First-principles data

compound, space group, system, functional, result, expt.
alumotantite (aluminium tantalate), -, "tungsten on the tantalum site (W_{Ta}), 1 out of 8", PBE+rVV10L, net spin moment of the cell 1.002 μB; largest spin moment on one atom 0.716 μB, -
Ta₂O₅ (tantalum(V) oxide), #65, "(010) slab, 19.5 Å thick layer", r²SCAN, electron affinity 4.49 eV, Ta2O5 (phase not stated): electron affinity = 3.3 eV
Al3InP4, P-43m, "neutral P vacancy, 32-atom cell", GGA-PBEsol, mean outward shift of the defect site's first shell of neighbours -0.200 Å; largest shift of a host atom 0.781 Å, -
Si (silicon), #166, "neutral single vacancy (V_{Si}), biaxial ε∥ = +1% on (111), 32 atoms/cell", GGA-PBEsol, mean outward shift of the defect site's first shell of neighbours -0.132 Å; largest shift of a host atom 0.202 Å, -
KBiS₂ (potassium bismuth sulfide), -, "thin (112̄0)-oriented layer, approximately 10 Å thick", GGA-PBEsol, ionization energy 4.37 eV, -
Sr₂GaSbO₆ (100), #87, 5.5 Å thick layer, WC, electron affinity 2.99 eV, -
In2Ga3AsSb4, Cm, "Ge substituting for In (next to 2 As and 2 Sb), 25% Ge", r²SCAN, lattice constant a 14.51 Å; lattice constant b 4.413 Å; lattice constant c 10.70 Å; mean distance from the doped site to its 4 nearest neighbours 2.652 Å; change in volume per atom -0.501 %, -
Ba₂OS (112̄0), #166, 4.1 Å thick layer, PET-OMat-S+D3(BJ) (machine-learned potential), surface energy 0.49 J/m², -
Ni (nickel), -, "(311) slab, 9.4 Å thick layer", GGA-PBEsol, magnetic moment 0.66 μB per atom, -
Sc2Ge2S5, P-3m1, "sheet, 1 layer", LDA, electron affinity 5.36 eV, -
SiO₂ (silicon dioxide), #9, "(010) slab, 13.2 Å thick layer", GGA-PBE, surface energy 1.77 J/m², SiO2 (phase not stated): mean surface energy = 0.307 J/m² (silica)
rock-salt scandium mononitride, -, -, HSE03, theoretical smallest direct gap 1.829 eV, smallest direct gap = 2.1 eV (rock-salt)
Ta₂Nb₂C₃N, #156, -, GGA-PBEsol, density 11.46 g/cm³; mean distance to the nearest neighbour 2.196 Å; lattice constant a 3.050 Å; lattice constant c 10.75 Å; mean distance from N to its 6 nearest neighbours 2.242 Å; mean distance from C to its 6 nearest neighbours 2.206 Å, -
Ca₂HfZrS₆, #146, "selenium on the sulfur site (Se_{S}) (site 2 of 2), 1 out of 18", MACE-MPA-0 (machine-learned potential), substitution energy 0.29 eV, -
AlSb (aluminum antimonide), -, "(110) slab, 10.8 Å thick layer", r²SCAN, theoretical smallest direct gap 1.406 eV, "bulk AlSb (F-43m): smallest direct gap = 2.22 eV (300 K, optical)"
2H delafossite copper gallium oxide (112̄0), -, 6.0 Å thick layer, GGA-PBE, electron affinity 4.20 eV, -